{"formula": "monoclinic hafnia", "case": "aluminum–vacancy defect pair (Al_Hf–V_O), charge 0, spin 1/2, on the O site with 3 Hf at a mean 2.08 Å, about C1 symmetry, nucleus: Hf with 6 O at 2.03 to 2.22 Å, with the most spin", "xc": "DD-PBE0 on HSE06 geometries", "remark": "hardly checked against measurements for such a metal; the orbital term is left out, and may be large; the isotropic part lacks core polarization", "isotropic hyperfine coupling constant of ¹⁷⁷Hf [MHz]": 208, "axial part (A∥ − A_iso)/2 of the ¹⁷⁷Hf hyperfine tensor [MHz]": 14.1}